DFT results

Crystal, Space group, Case, Method, Result
LuTiSn, "P4/nmm, #129", -, HSE, electronic DOS in a window of about ±0.2 eV centered on the Fermi energy 0.656 states/eV per atom
AgZr6Al, "P4/mmm, #123", -, WC, electronic DOS in a window of about ±0.2 eV centered on the Fermi energy 0.943 states/eV per atom
SrMgAl4, P6/mmm, "+2% uniaxial strain along [11-20], other dimensions held", HISS, electronic DOS in a window of about ±0.2 eV centered on the Fermi energy 0.383 states/eV per atom
Ni2CuZn, "C2/m, #12", in the unit cell of Ir2CuZn, PBEsol+SOC, electronic DOS in a window of about ±0.2 eV centered on the Fermi energy 0.870 states/eV per atom; highest spin magnetic moment among all atomic sites 0.126 μB; maximum absolute site-resolved orbital moment m_orb 0.013 μB
Ba2ZnGa, "P4/mmm, #123", -, r²SCAN, "electronic DOS in a window of about ±0.2 eV centered on the Fermi energy 0.736 states/eV per atom; mean magnitude of the group velocity on the Fermi surface 4.130 10⁵ m/s; isotropically averaged Drude plasma energy 3.693 eV; ħω_p,ab 3.252 eV; c-axis Drude plasma frequency 4.446 eV; product of resistivity and electron mean free path, averaged over directions 19.92 10⁻¹⁶ Ω m²"
NiAu4Ag, "P4/mmm, #123", +4.5% [100]/[001] shear strain, HSE, electronic DOS in a window of about ±0.2 eV centered on the Fermi energy 0.316 states/eV per atom; total energy per atom referenced to zero strain 3.750 meV/atom; shear component of the stress tensor 2.038 GPa
Ta2NbB6, "P6/mmm, #191", -, LDA (VWN), electronic DOS in a window of about ±0.2 eV centered on the Fermi energy 0.322 states/eV per atom
CuAl, Pm-3m, +2.4% biaxial strain in the (001) plane, HISS, electronic DOS in a window of about ±0.2 eV centered on the Fermi energy 0.219 states/eV per atom; mean magnitude of the group velocity on the Fermi surface 10.60 10⁵ m/s; direction-averaged in-plane stress σ_ip (positive for tension) -0.423 GPa
Nb6Cu3Ag, "Amm2, #38", "-2.25% (010) biaxial strain, out-of-plane dimension fixed", GGA-PBEsol, electronic DOS in a window of about ±0.2 eV centered on the Fermi energy 0.582 states/eV per atom; direction-averaged in-plane stress σ_ip (positive for tension) -10.30 GPa
NbMo2, "Cmcm, #63", under an applied pressure of 4 GPa, LDA, electronic DOS in a window of about ±0.2 eV centered on the Fermi energy 0.523 states/eV per atom
TiNiCuAl, "F-43m, #216", under an applied pressure of 4 GPa, r²SCAN, electronic DOS in a window of about ±0.2 eV centered on the Fermi energy 0.469 states/eV per atom; mean magnitude of the group velocity on the Fermi surface 3.328 10⁵ m/s
Ca3Ag2Al, "Cmmm, #65", -, r²SCAN, "electronic DOS in a window of about ±0.2 eV centered on the Fermi energy 0.535 states/eV per atom; isotropically averaged Drude plasma energy 4.303 eV; product of resistivity and electron mean free path, averaged over directions 18.11 10⁻¹⁶ Ω m²"